Computed values

r²SCAN gives Mn₄FeAs₄ (110) (I4/m) an E_surf of 0.45 J/m2.
r²SCAN gives CdIn₂SiP₄ (103) (I4̄2m) an E_surf of 0.87 J/m2.
r²SCAN predicts that the (001) surface of BaPbLa2Ga2O8 (P2/m) has an E_surf of 0.62 J/m2.
r²SCAN predicts that Ag₃HgVO₄ (P1) has a shear modulus of 19 GPa and a Young modulus of 54 GPa.